Simulation summary

Crystal; System; Method; Remark; Result
the reaction Ni(iPr-amd)2* + H* → Ni(iPr-amd)* + HiPr-amd* on Al-terminated NiAl(100); HiPr-amd: N,N'-diisopropylacetamidine, iPr-amd: N,N'-diisopropylacetamidinate; harmonic transition-state theory on RPBE//rev-vdW-DF2; "an adsorbed state has a lower form, perhaps behind a barrier; the path may rise further; a lower minimum lies just before the saddle; only an estimate, as no saddle converged"; "log10 of the forward rate constant in s⁻¹ (200 °C, per site at unit coverages) -1.0; log10 of the forward rate constant in s⁻¹ (300 °C, per site at unit coverages) 1.0; log10 of the forward rate constant in s⁻¹ (400 °C, per site at unit coverages) 2.4"
H₂* → 2 H* on NH-precovered Mo(110) (12.5 NH/nm²); simulation cell of 1.12 nm² in the surface plane; harmonic transition-state theory on r2SCAN+rVV10//rev-vdW-DF2; the same calculation in rev-vdW-DF2 missed its lab check on clean surfaces' barriers; "log10 of the forward rate constant in s⁻¹ (200 °C) 11.9; log10 of the forward rate constant in s⁻¹ (300 °C) 11.6; log10 of the forward rate constant in s⁻¹ (400 °C) 11.5; log10 of the backward rate constant in s⁻¹ (300 °C, per site at unit coverages) 6.5; log10 of the reaction probability per collision from the gas (300 °C, if the layer doesn't block it) -0.7"
the reaction Co(CO)3(NO)* → Co(CO)2(NO)* + CO* on Co/Si-terminated CoSi(100) precovered with 20.5 Co per nm²; 1.17 nm² cell; harmonic transition-state theory on r2SCAN+rVV10//rev-vdW-DF2; "the same calculation in rev-vdW-DF2 missed its lab check on clean surfaces' barriers; the energy of spin polarization is rev-vdW-DF2's; an adsorbed state may be short-lived; it may split as it lands; the slab's lower magnetic state isn't used; may be too fast, as any rise to the separated fragments isn't counted"; "log10 of the forward rate constant in s⁻¹ (200 °C) 13.0; log10 of the forward rate constant in s⁻¹ (300 °C) 13.1; log10 of the forward rate constant in s⁻¹ (400 °C) 13.1"
the reaction ZrF2* + H* → ZrF* + HF* on Al-terminated D023-ZrAl3(110); -; harmonic transition-state theory on r2SCAN+rVV10//rev-vdW-DF2; "the same calculation in rev-vdW-DF2 missed its lab check on barriers; the saddle is only one stage's, and another may be higher; DFT didn't follow the whole path"; "log10 of the forward rate constant in s⁻¹ (200 °C, per site at unit coverages) -11.8; log10 of the forward rate constant in s⁻¹ (300 °C, per site at unit coverages) -7.3; log10 of the forward rate constant in s⁻¹ (400 °C, per site at unit coverages) -4.2; log10 of the backward rate constant in s⁻¹ (300 °C, per site at unit coverages) 11.4"
reaction Sc(cyclo[CCHCHCHCH])Cp2* → ScCp2* + cyclo[CCHCHCHCH]* on Al/Sc-terminated Al3Sc(111); -; harmonic transition-state theory on optB88-vdW//rev-vdW-DF2; "the same calculation in rev-vdW-DF2 missed its lab check on barriers; the surface itself rearranges; an adsorbate's ring lies on the surface, and has nearly left its metal"; "log10 of the forward rate constant in s⁻¹ (200 °C) 4.5; log10 of the forward rate constant in s⁻¹ (300 °C) 5.8; log10 of the forward rate constant in s⁻¹ (400 °C) 6.8"
H transfer from adsorbed CH₃CH(CH₃)OH to the surface, leaving adsorbed CH₃C(CH₃)OH, on Ru(0001) already bearing 1.9 MeCp ligands per square nanometer; simulation cell of 1.59 nm² in the surface plane; harmonic transition-state theory on r2SCAN+rVV10//rev-vdW-DF2; "the same calculation in rev-vdW-DF2 missed its lab check on clean surfaces' barriers; may be too fast, as any rise to the separated fragments isn't counted"; "log10 of the forward rate constant in s⁻¹ (200 °C) 4.2; log10 of the forward rate constant in s⁻¹ (300 °C) 5.6; log10 of the forward rate constant in s⁻¹ (400 °C) 6.7"
reaction Hf(HCl)Cp(NH)Cl2* → HfCp(NH)Cl2* + HCl* on Hf/N-terminated HfN(100); -; harmonic transition-state theory on rev-vdW-DF2; "this method missed its lab check on barriers; an adsorbate's ring lies on the surface, and has nearly left its metal; the barrier may be far too high, as the path may not begin at the reactant's lowest pose; only an estimate, as no saddle converged; a reactant or product has no intact minimum"; "log10 of the forward rate constant in s⁻¹ (200 °C) 6.7; log10 of the forward rate constant in s⁻¹ (300 °C) 7.7; log10 of the forward rate constant in s⁻¹ (400 °C) 8.4"
reaction Mo(Cp)* → Mo(cyclo[CCHCHCHCH])* + H* on Mo/Si-terminated tetragonal MoSi2(110); -; harmonic transition-state theory on optB88-vdW//rev-vdW-DF2; the same calculation in rev-vdW-DF2 missed its lab check on barriers; "log10 of the forward rate constant in s⁻¹ (200 °C) 3.8; log10 of the forward rate constant in s⁻¹ (300 °C) 5.2; log10 of the forward rate constant in s⁻¹ (400 °C) 6.2; log10 of the backward rate constant in s⁻¹ (300 °C, per site at unit coverages) 8.0"
SiH₄* → SiH₃* + H* over Si-terminated CoSi₂(111) in the presence of 6.3 CH₂CHCH₂ per nm²; simulation cell of 1.12 nm² in the surface plane; harmonic transition-state theory on r2SCAN+rVV10//rev-vdW-DF2; "the same calculation in rev-vdW-DF2 missed its lab check on clean surfaces' barriers; the surface itself rearranges; the barrier may be too high, as the path starts above the reactants' lowest state; the layer rearranges into a higher form than its reference, and a lower one may exist; the search may have missed a lower arrangement of the layer; the barrier may be too low, as DFT didn't follow the whole path"; "log10 of the forward rate constant in s⁻¹ (200 °C) -14.2; log10 of the forward rate constant in s⁻¹ (300 °C) -9.8; log10 of the forward rate constant in s⁻¹ (400 °C) -6.7"
elementary step Ti(CH₃)Cl₃* → TiCl₃* + CH₃* on the Si-terminated C54-TiSi₂(111) slab bearing 17.6 Ti per nm²; simulation cell of 1.36 nm² in the surface plane; harmonic transition-state theory on r2SCAN+rVV10//rev-vdW-DF2; "the same calculation in rev-vdW-DF2 missed its lab check on clean surfaces' barriers; the program warned about an electronic state; it may split as it lands; may be too fast, as any rise to the separated fragments isn't counted"; "log10 of the forward rate constant in s⁻¹ (200 °C) 5.2; log10 of the forward rate constant in s⁻¹ (300 °C) 6.6; log10 of the forward rate constant in s⁻¹ (400 °C) 7.6"
H elimination from adsorbed Ni(CH₂CHCH₂)₂ to adsorbed Ni(CH₂CHCH₂)(CH₂CHCH) on Si-terminated NiSi₂(111) already carrying 7.8 H/nm²; simulation cell of 1.15 nm² in the surface plane; harmonic transition-state theory on optB88-vdW//rev-vdW-DF2; "the same calculation in rev-vdW-DF2 missed its lab check on clean surfaces' barriers; the layer rearranges into a higher form than its reference, and a lower one may exist; the barrier may be too high, as the path starts above the reactants' lowest state; may be too fast, as any rise to the separated fragments isn't counted"; "log10 of the forward rate constant in s⁻¹ (200 °C) -5.6; log10 of the forward rate constant in s⁻¹ (300 °C) -2.3; log10 of the forward rate constant in s⁻¹ (400 °C) -0.1"
the reaction Ir(CF3C(O)CC(CF3)O)* → Ir* + CF3C(O)CC(CF3)O* on Ir(100); -; harmonic transition-state theory on rev-vdW-DF2; this method missed its lab check on barriers; "log10 of the forward rate constant in s⁻¹ (200 °C) 3.1; log10 of the forward rate constant in s⁻¹ (300 °C) 5.0; log10 of the forward rate constant in s⁻¹ (400 °C) 6.3; log10 of the backward rate constant in s⁻¹ (300 °C, per site at unit coverages) 4.8"
Ni(CH₃CH(CH₃)NCHCHNC(CH₃)CH₃)* → Ni* + CH₃CH(CH₃)NCHCHNC(CH₃)CH₃* on Ni(111); -; harmonic transition-state theory on RPBE//rev-vdW-DF2; DFT didn't follow the whole path; "log10 of the forward rate constant in s⁻¹ (200 °C) -0.1; log10 of the forward rate constant in s⁻¹ (300 °C) 1.9; log10 of the forward rate constant in s⁻¹ (400 °C) 3.3; log10 of the backward rate constant in s⁻¹ (300 °C, per site at unit coverages) 4.0"
reaction AlH(acac)* → AlH* + acac* on Al/Cu-terminated θ-CuAl2(101); acac: acetylacetonate; harmonic transition-state theory on rev-vdW-DF2; this method missed its lab check on barriers; "log10 of the forward rate constant in s⁻¹ (200 °C) 1.3; log10 of the forward rate constant in s⁻¹ (300 °C) 3.8; log10 of the forward rate constant in s⁻¹ (400 °C) 5.5; log10 of the backward rate constant in s⁻¹ (300 °C, per site at unit coverages) 8.2"
surface reaction WO₂Cl₂* → WO₂Cl* + Cl* on silicon-terminated tetragonal WSi₂(112) precovered with 4.8 CH₃/nm²; simulation cell of 1.24 nm² in the surface plane; harmonic transition-state theory on optB88-vdW//rev-vdW-DF2; "the same calculation in rev-vdW-DF2 missed its lab check on clean surfaces' barriers; the surface itself rearranges; the layer rearranges into a higher form than its reference, and a lower one may exist; the barrier may be far too high, as the path may not begin at the reactant's lowest pose; the saddle has no imaginary mode on a rigid slab; may be too fast, as any rise to the separated fragments isn't counted"; "log10 of the forward rate constant in s⁻¹ (200 °C) 1.7; log10 of the forward rate constant in s⁻¹ (300 °C) 3.6; log10 of the forward rate constant in s⁻¹ (400 °C) 5.0"
CH₂CCHCO* → CHCCHCO* + H* on Al/Ru-terminated RuAl(110); -; harmonic transition-state theory on r2SCAN+rVV10//rev-vdW-DF2; "the same calculation in rev-vdW-DF2 missed its lab check on barriers; the slab's lower magnetic state isn't used"; "log10 of the forward rate constant in s⁻¹ (200 °C) 13.0; log10 of the forward rate constant in s⁻¹ (300 °C) 13.1; log10 of the forward rate constant in s⁻¹ (400 °C) 13.1; log10 of the backward rate constant in s⁻¹ (300 °C, per site at unit coverages) 6.1"
TaBr(ads) → Ta(ads) + Br(ads) on Al₃Ta(110) (Al termination) with 6.5 Al nm⁻² preadsorbed; simulation cell of 1.4 nm² in the surface plane; harmonic transition-state theory on optB88-vdW//rev-vdW-DF2; "the same calculation in rev-vdW-DF2 missed its lab check on clean surfaces' barriers; the barrier may be too high, as the path starts above the reactants' lowest state; the surface itself rearranges"; "log10 of the forward rate constant in s⁻¹ (200 °C) 1.7; log10 of the forward rate constant in s⁻¹ (300 °C) 3.6; log10 of the forward rate constant in s⁻¹ (400 °C) 4.8"
CH₃C(CH₂)NCH₂* dissociation to CH₃C(CH₂)NCH* and H* on NiSi(010) with mixed Ni/Si termination (indexed with b < a < c); -; harmonic transition-state theory on optB88-vdW//rev-vdW-DF2; the same calculation in rev-vdW-DF2 missed its lab check on barriers; "log10 of the forward rate constant in s⁻¹ (200 °C) -2.0; log10 of the forward rate constant in s⁻¹ (300 °C) 0.6; log10 of the forward rate constant in s⁻¹ (400 °C) 2.5; log10 of the backward rate constant in s⁻¹ (300 °C, per site at unit coverages) 5.0; log10 of the reaction probability per collision from the gas (300 °C) 0.0"
reaction Rh(acac)(cod)* → Rh(acac)* + cod* on Rh(111) precovered with 4.5 C2H5 per nm²; 1.57 nm² cell, acac: acetylacetonate, cod: 1,5-cyclooctadiene; harmonic transition-state theory on optB88-vdW//rev-vdW-DF2; "the same calculation in rev-vdW-DF2 missed its lab check on clean surfaces' barriers; may be too fast, as any rise to the separated fragments isn't counted"; "log10 of the forward rate constant in s⁻¹ (200 °C) -13.7; log10 of the forward rate constant in s⁻¹ (300 °C) -8.9; log10 of the forward rate constant in s⁻¹ (400 °C) -5.6; log10 of the reaction probability per collision from the gas (300 °C, if the layer doesn't block it) -18.1"
elementary step CH₃CH₂C* → CH₃CHC* + H* on the Si-terminated (210) surface of HfSi (cell with b < c < a); -; harmonic transition-state theory on optB88-vdW//rev-vdW-DF2; the same calculation in rev-vdW-DF2 missed its lab check on barriers; "log10 of the forward rate constant in s⁻¹ (200 °C) 7.9; log10 of the forward rate constant in s⁻¹ (300 °C) 8.8; log10 of the forward rate constant in s⁻¹ (400 °C) 9.4; log10 of the backward rate constant in s⁻¹ (300 °C, per site at unit coverages) 8.9"
surface reaction SiH₃Cl_ad → SiH₂Cl_ad + H_ad on Si-terminated NbSi₂(101̄2) in the presence of 9.1 coadsorbed Cl per nm²; simulation cell of 1.53 nm² in the surface plane; harmonic transition-state theory on r2SCAN+rVV10//rev-vdW-DF2; "the same calculation in rev-vdW-DF2 missed its lab check on clean surfaces' barriers; the surface itself rearranges; the layer rearranges into a lower form than its reference; an adsorbed state may be short-lived; the layer has a lower arrangement that the search missed; counts from the reactant's rearranged layer; the top may be too high, as its layer is in a higher form than the reactant's; the search may have missed a lower arrangement of the layer; may include a further rebuilding of the surface; the barrier may be far too high, as the top wasn't joined to the reactant; no saddle, as the path falls straight to the products"; "log10 of the forward rate constant in s⁻¹ (200 °C) 5.7; log10 of the forward rate constant in s⁻¹ (300 °C) 6.4; log10 of the forward rate constant in s⁻¹ (400 °C) 6.9"
Al(N(CH₃)₂)2(C5H5)* → Al(N(CH₃)₂)(C5H5)* + N(CH₃)₂* on IrAl(110) (Al/Ir termination); -; harmonic transition-state theory on optB88-vdW//rev-vdW-DF2; "the same calculation in rev-vdW-DF2 missed its lab check on barriers; an adsorbate's ring lies on the surface, and has nearly left its metal"; "log10 of the forward rate constant in s⁻¹ (200 °C) 1.5; log10 of the forward rate constant in s⁻¹ (300 °C) 3.6; log10 of the forward rate constant in s⁻¹ (400 °C) 5.1; log10 of the backward rate constant in s⁻¹ (300 °C, per site at unit coverages) 3.7"
dissociation of adsorbed WOI₃ into adsorbed WI₃ and O on W(110); -; harmonic transition-state theory on rev-vdW-DF2; "this method missed its lab check on barriers; further bonds break past the saddle"; "log10 of the forward rate constant in s⁻¹ (200 °C) 10.9; log10 of the forward rate constant in s⁻¹ (300 °C) 11.2; log10 of the forward rate constant in s⁻¹ (400 °C) 11.4"
reaction Al(CH3CH(CH2)CH3)2(iPr-amd)* → Al(CH3CH(CH2)CH3)(iPr-amd)* + CH3CH(CH2)CH3* on Al-terminated Ni2Al3(10-11); iPr-amd: N,N'-diisopropylacetamidinate; harmonic transition-state theory on RPBE//rev-vdW-DF2; the reactant is unbound in this method, so this means little; "log10 of the forward rate constant in s⁻¹ (200 °C) 5.2; log10 of the forward rate constant in s⁻¹ (300 °C) 6.6; log10 of the forward rate constant in s⁻¹ (400 °C) 7.5"